First-principles data

## t-phase ZrO2 (space group P42/nmc), ε_xx = ε_yy = -3% referred to the polar phase's (001) plane, this phase's own lowest-energy orientation
r2SCAN+rVV10 results
average QTAIM atomic charge of Zr: 2.69 e
average QTAIM atomic charge of O: -1.35 e